DFT results

At the DFT (r2SCAN) level, YHfAu₄ intermetallic [P4/mmm] shows a mean Bader basin volume (Y) of 13.9 Å³, a mean Bader basin volume (Hf) of 13.2 Å³ and a mean Bader basin volume (Au) of 22.5 Å³.

At the DFT (r2SCAN) level, ScAuGa₂ intermetallic [P4/mmm] shows a mean Bader basin volume (Sc) of 10.9 Å³, a mean Bader basin volume (Au) of 23.7 Å³ and a mean Bader basin volume (Ga) of 17.4 Å³.

According to DFT (r2SCAN), the lanthanum cobalt gold carbide La₂CoAuC [P4/mmm] has a mean Bader basin volume (La) of 21.8 Å³, a mean Bader basin volume (Co) of 17.5 Å³, a mean Bader basin volume (Au) of 30.9 Å³ and a mean Bader basin volume (C) of 13.9 Å³.

According to r2SCAN+U+rVV10, the chromium rhenium oxide CrRe₂O₈ [C2/m] has a mean Bader basin volume (Cr) of 8.8 Å³, a mean Bader basin volume (Re) of 11.0 Å³ and a mean Bader basin volume (O) of 14.6 Å³.

At the DFT (r2SCAN) level, the titanium indium oxide Ti₆In₂O [Fm3̄m] shows a mean Bader basin volume (Ti) of 13.3 Å³, a mean Bader basin volume (In) of 26.9 Å³ and a mean Bader basin volume (O) of 10.9 Å³.

According to DFT (r2SCAN), the niobium iron germanide Nb₄FeGe₃ [I4/mcm] has a mean Bader basin volume (Nb) of 15.2 Å³, a mean Bader basin volume (Fe) of 12.7 Å³ and a mean Bader basin volume (Ge) of 17.8 Å³.

According to r2SCAN+U, the magnesium chromium vanadium oxide MgCrVO₄ [Imma] has a mean Bader basin volume (Mg) of 5.2 Å³, a mean Bader basin volume (Cr) of 7.7 Å³, a mean Bader basin volume (V) of 7.8 Å³ and a mean Bader basin volume (O) of 13.3 Å³.

At the DFT (r2SCAN) level, the sodium copper gold arsenide Na₄CuAuAs₂ [C2/m] shows a mean Bader basin volume (Na) of 10.1 Å³, a mean Bader basin volume (Cu) of 21.1 Å³, a mean Bader basin volume (Au) of 32.6 Å³ and a mean Bader basin volume (As) of 38.5 Å³.